DFT results

Stillinger-Weber (force field) run on ordered Cd0.8Zn0.2S (R3m) finished: lowest optical-branch frequency at the BZ center (negative for an imaginary mode) = 51.62 1/cm
DFT (PBEsol) run on LiMnBi (P4/nmm) (remark: not the ground state) finished: lowest optical-branch frequency at the BZ center (negative for an imaginary mode) = 33.06 1/cm
EAM (force field) run on NiPt2Cu5 (Pmmm) (remark: doubtful: it relaxed to a cell whose proportions differ from the given one's by over 8%) finished: lowest optical-branch frequency at the BZ center (negative for an imaginary mode) = 68.67 1/cm
MACE-MPA-0 (machine-learned potential) run on PbGe4Se3Te2 (I4mm) finished: lowest optical-branch frequency at the BZ center (negative for an imaginary mode) = -85.28 1/cm
DFT (PBEsol) run on Zr4Ni5Ag3Sn4 (P-43m) finished: lowest optical-branch frequency at the BZ center (negative for an imaginary mode) = -36.21 1/cm
optB86b-vdW run on ordered K0.5Na0.5AlGe (P4mm) finished: lowest optical-branch frequency at the BZ center (negative for an imaginary mode) = 54.01 1/cm
DFT (PBEsol) run on Hf2FeIr3 (Cmmm) finished: lowest optical-branch frequency at the BZ center (negative for an imaginary mode) = 77.77 1/cm
DFT (PBEsol) run on Sr2RuPt3Si4 (P-4m2) finished: lowest optical-branch frequency at the BZ center (negative for an imaginary mode) = 70.31 1/cm
PET-OMat-S (machine-learned potential) run on Pd9NiSb2 (P4/mmm) finished: lowest optical-branch frequency at the BZ center (negative for an imaginary mode) = 59.35 1/cm
HSE06 hybrid DFT run on SrAgAs (Immm) finished: lowest optical-branch frequency at the BZ center (negative for an imaginary mode) = 45.06 1/cm
MACE-MPA-0 (machine-learned potential) run on Cd2BiPO6 (Cmc21) finished: lowest optical-branch frequency at the BZ center (negative for an imaginary mode) = 48.41 1/cm
rVV10 run on VNiCl4I2 (C2/m) finished: lowest optical-branch frequency at the BZ center (negative for an imaginary mode) = 42.57 1/cm
DFT (PBEsol) run on minrecordite CaZnC2O6 finished: lowest optical-branch frequency at the BZ center (negative for an imaginary mode) = 130.0 1/cm, mean electronic dielectric constant ε∞ = 3.123, directionally averaged long-wavelength refractive index = 1.767, birefringence Δn (ne − no) = -0.223 [measured: refractive index 1.55 (minrecordite, at 589 nm, along c)]
r2SCAN+D3(BJ) run on carbon diselenide (Cmce) finished: lowest optical-branch frequency at the BZ center (negative for an imaginary mode) = 31.42 1/cm
r2SCAN meta-GGA run on In2AlSb3 (Imm2) finished: lowest optical-branch frequency at the BZ center (negative for an imaginary mode) = 44.61 1/cm
PET-MAD-S 1.6 (machine-learned potential) run on Y3Cd2Al7 (R-3m) finished: lowest optical-branch frequency at the BZ center (negative for an imaginary mode) = 68.24 1/cm
DFT (PBEsol) run on ordered ZnS0.25Se0.5Te0.25 (Pmm2), at 1 GPa finished: lowest optical-branch frequency at the BZ center (negative for an imaginary mode) = 56.46 1/cm
PET-OMat-S (machine-learned potential) run on V2PdNi3 (P4/mmm) finished: lowest optical-branch frequency at the BZ center (negative for an imaginary mode) = 92.93 1/cm
MACE-MPA-0 (machine-learned potential) run on Zr4PdPtNi2Si4 (Pm) finished: lowest optical-branch frequency at the BZ center (negative for an imaginary mode) = 81.27 1/cm
PET-OMAD-S (machine-learned potential) run on Ba2YNbO6 (Fm-3m), +0.8% biaxial strain in the (001) plane finished: lowest optical-branch frequency at the BZ center (negative for an imaginary mode) = -89.47 1/cm
DFT (PBEsol) run on UCdO4 (Cmmm), +2.4% uniaxial strain along [001] finished: lowest optical-branch frequency at the BZ center (negative for an imaginary mode) = 87.37 1/cm, mean electronic dielectric constant ε∞ = 5.488, directionally averaged long-wavelength refractive index = 2.343
DFT (PBEsol) run on Ru4Co5 (I4/mmm) finished: lowest optical-branch frequency at the BZ center (negative for an imaginary mode) = 158.9 1/cm
r2SCAN meta-GGA run on Mn4P2O9 (Pnma) finished: lowest optical-branch frequency at the BZ center (negative for an imaginary mode) = 48.27 1/cm
SevenNet-0 (machine-learned potential) run on In2AlF6 (C2/m) finished: lowest optical-branch frequency at the BZ center (negative for an imaginary mode) = 30.35 1/cm
HSE06 hybrid DFT run on LaCuGe (P-6m2), +0.75% biaxial strain in the (0001) plane finished: lowest optical-branch frequency at the BZ center (negative for an imaginary mode) = 95.46 1/cm
DFT (PBEsol) run on Sr5Ba (P4/mmm) finished: lowest optical-branch frequency at the BZ center (negative for an imaginary mode) = 46.02 1/cm
SevenNet-0+D3(BJ) (machine-learned potential) run on ordered AlAs0.2Sb0.8 (I-4) finished: lowest optical-branch frequency at the BZ center (negative for an imaginary mode) = 73.45 1/cm
SevenNet-0 (machine-learned potential) run on Hf2Co3Zn (P-3m1) finished: lowest optical-branch frequency at the BZ center (negative for an imaginary mode) = 30.87 1/cm
DFT (PBEsol) run on CaCu6Si2 (P4/mmm) finished: lowest optical-branch frequency at the BZ center (negative for an imaginary mode) = 60.75 1/cm
PET-OMat-S (machine-learned potential) run on LaCuSTe (R-3m) finished: lowest optical-branch frequency at the BZ center (negative for an imaginary mode) = 29.82 1/cm
GAM run on Pt5GeP (P4/mmm) finished: lowest optical-branch frequency at the BZ center (negative for an imaginary mode) = 67.69 1/cm
PET-OMat-S+D3(BJ) (machine-learned potential) run on MgSc2Se4 (I-4) finished: lowest optical-branch frequency at the BZ center (negative for an imaginary mode) = 63.79 1/cm